Ru6Cu2IrCo6 (Cm) by DFT (PBEsol) (remark: not the ground state) => calculated bandgap 0.00 eV
C8H32B6CrO2 (P21/c), under 6 GPa by TASK (remark: not the ground state; doubtful: the run may have ended in a false, metastable or unconverged electronic or spin state) => magnetization M 0.04 μB per atom
PbZn3S4 (R3m) by DFT (PBEsol) => effective mass of electrons 0.64 m_0
Gd2Zn2Cu (C2/m) by DFT (PBEsol) => magnetization M 2.93 μB per atom
ScOF (Pmmn) by HSE06+D3 (remark: doubtful) => effective mass of electrons 1.73 m_0
Sc6AlGaO (P42/mmc) by DFT (LDA) (remark: doubtful: it includes the strain energy of another functional's geometry) => ΔE vs. F-43m order 0.300 meV per atom
Y3ZnN (P4/mmm) by WC => density of electronic states g(E) within roughly 0.2 eV on either side of the Fermi level 1.041 states/eV per atom
Al5Ga3P6Sb2 (Cm) by DFT (r2SCAN) => average distance from the P site to its 4 nearest neighbors 2.396 Å